Computed values

Compound	Space group	System	Theory	Ionized donor formation energy with the Fermi level at the conduction band minimum [eV]
AgCO₂	P2₁/c, no. 14	Cd(Ag) center	derived from HSE06, and from the study of a defect (r²SCAN, against HSE06's band edges)	2.60
Sb2O3	P21/c	F on O's site	derived from HSE06, and from the study of a defect (r²SCAN+rVV10, against HSE06's band edges)	2.42
ZnIn₂SnN₄	I4̄, no. 82	O(N) center	derived from HSE06, and from a hydrogen-like model (on r²SCAN+rVV10's band mass), and from the study of a defect (r²SCAN+rVV10, against HSE06's band edges)	-0.24